{"compound": "CsCrSO6", "space_group": "P312", "method": "mBEEF", "remark": "doubtful: it includes the strain energy of another functional's geometry", "ΔE_f [eV/atom]": -1.53}
{"compound": "tetragonal WNb5Si4", "space_group": "P4/mmm, no. 123", "method": "DFT (PBEsol)", "calculated density [g/cm³]": 8.130, "average nearest-neighbor distance ⟨d_NN⟩ [Å]": 2.722, "a-axis lattice constant [Å]": 3.317, "c [Å]": 14.13, "mean bond length between the Si site and its 8 nearest neighbours [Å]": 2.726}
{"compound": "rhombohedral Al3S2", "space_group": "R-3m, no. 166", "method": "BEEF-vdW", "theoretical band gap E_g [eV]": 0.00}
{"compound": "Pd7Al", "space_group": "P-1", "method": "GFN1-xTB (tight binding)", "lowest optical phonon frequency at Γ (imaginary shown as negative) [cm^-1]": 74.27}
{"compound": "monoclinic V3CrP4", "space_group": "Pm, no. 6", "method": "PET-OMat-S (machine-learned potential)", "atomic volume [Å³/atom]": 13.1}
{"compound": "tetragonal Al4BP5", "space_group": "I-4m2, no. 119", "system": "using the Ga4BP5 cell parameters", "method": "MACE-MPA-0 (machine-learned potential)", "incompressibility [GPa]": 99}
{"compound": "monoclinic Ga2Y3SiGe", "space_group": "Cm, no. 8", "method": "hybrid DFT (HSE06)", "lowest optical phonon frequency at Γ (imaginary shown as negative) [cm^-1]": 73.33}
{"compound": "triclinic C8H8OSe2", "space_group": "P-1, no. 2", "method": "DSH", "theoretical lowest direct bandgap [eV]": 3.860}
{"compound": "CuIn3Bi3", "space_group": "Fmm2", "method": "DFT (PBEsol)", "theoretical band gap E_g [eV]": 0.00}
{"compound": "ZrTaMo4", "space_group": "Cmmm", "system": "+3.6% shear strain between [010] and [001]", "method": "DFT (PBEsol)", "density of states within about 0.2 eV of the Fermi energy [states/eV per atom]": 0.546, "strain energy [meV atom⁻¹]": 5.440, "shearing stress (τ) [GPa]": 3.043}
{"compound": "tetragonal InN", "space_group": "P4_2/mnm, no. 136", "system": "-1% equibiaxial strain in (001)", "method": "GFN1-xTB (tight binding)", "strain energy [meV atom⁻¹]": 1.101, "average in-plane stress (tensile positive) [GPa]": -0.994}
{"compound": "tetragonal Pd6RhCr", "space_group": "P4/mmm, no. 123", "system": "-3% biaxial strain in (110), no Poisson relaxation", "method": "r2SCAN+rVV10", "remark": "doubtful", "density of states within about 0.4 eV of the Fermi energy [states/eV per atom]": 1.264, "maximum local spin moment [μ_B]": 3.260}